First-principles data

hexagonal GeO₂, yttrium substitutional on germanium (Y_Ge), charge +2, spin 3/2, about C1 symmetry, nucleus: Y with 7 O at 1.98 to 2.81 Å, part of the defect, 3.3 Å from the atom with the most spin
functional: DD-PBE0 on HSE06 geometries
remark: a lower, rearranged state exists; a state with opposed spins is lower; the ground state is unsure; the isotropic part lacks core polarization
isotropic ⁸⁹Y hyperfine coupling a: 3.93 MHz
axial ⁸⁹Y hyperfine coupling b (A∥ = a + 2b): -0.22 MHz